CCSD(T)//ωB97X-D3(BJ) gives gas-phase GaCl2I fragmenting into GaClI and atomic chlorine (remark: not checked against measurements) a bond dissociation energy at 0 K of 4.07 eV.
HSE06 on r2SCAN geometries predicts that an O atom (bonded to 2 In and 2 Ga; 3.13 Å from the defect) at an O vacancy holding one H (charge -1; as H on metal; the missing O was bonded to 2 In and 1 Ga; nearest metals Ga at 1.6 Å, In at 1.9 Å, In at 2.3 Å, In at 3.2 Å and Zn at 3.3 Å) in amorphous InGaZnO_x (In/Ga/Zn molar ratio 1/2/1) (remark: such values missed their lab check; a learned potential made the glass; metals trap two of the electrons, and in HSE06 such forms are almost never as stable as charge +1; the sign means little, as η is near 1) has a quadrupole coupling C_Q of ¹⁷O of 1.65 MHz.
r2SCAN predicts that an iridium substitutional on aluminum in B2 nickel monoaluminide (remark: not checked against measurements) has a relaxation volume of 1.8 Å³, a slope of the formation energy with tensile biaxial strain in the (001) plane of -15 meV/% and a slope of the formation energy with tensile strain under uniaxial stress along [100] of -4 meV/%.
ωB97M-V/SMD//B3LYP-D4 predicts that the first intermediate of In–N bond scission in In(OH)2(H2O)-NHIn(OH)2(H2O) (InN cluster model) by H3PO4 in water (3 further explicit waters, etchant at 1 mol/L, a path on which the metal first binds the new group; at this point: with the bond whole and a new group other than water on the metal) has a In-N Wiberg bond order (bond to the leaving group) of 0.49, an intrinsic atomic orbital charge on the central In of 1.57 e and an intrinsic atomic orbital charge on the leaving N of -1.00 e.
r2SCAN with HSE06 band edges predicts that a germanium substitutional on silicon in β-moly disilicide (Δμ_i = 0 for all elements, relative to the elemental phases) (remark: an unsure finite-size correction; not checked against measurements) has a formation energy with Fermi level in mid gap of 0.74 eV and a most stable charge with Fermi level in mid gap of 0.00 e.
PBE0-D3(BJ)//ωB97X-D3(BJ) gives the gas-phase reaction Si(CH3)3(N(CH3)2) + HOSiH2OSiH2OH → Si(CH3)3(OSiH2OSiH2OH) + HN(CH3)2 (second reactant: a molecular model of a pair of neighbouring silanols; surface modeled: silica) (remark: not checked against measurements) a reaction enthalpy at 298 K of -71.1 kJ/mol.
r2SCAN + spin-orbit coupling + Boltzmann transport with a constant relaxation time gives fluorite-type PtAl2 (space group Fm-3m) (r2SCAN structure) (remark: the same calculation in r2SCAN missed its lab check on Hall coefficients for a constant mean free path) an ordinary weak-field Hall coefficient at 295 K (negative if electron-like) of 0.988 ×10⁻¹⁰ m³/C.
HSE06 on r2SCAN geometries gives an In atom (bonded to 6 O at 2.10 to 2.31 Å) in low-density a-InGaZnO4 model with ρ = 4.75 g·cm⁻³ (undefected host, quenched structure no. 6) (remark: such values missed their lab check, which had only other elements; a learned potential made the glass) a quadrupole coupling C_Q of ¹¹⁵In of -242 MHz.